Crystal & Symmetry & Method & Compression modulus [GPa] \\
\hline
rhombohedral Bi2 Ge1 Te4 & #160 & LDA & 42 \\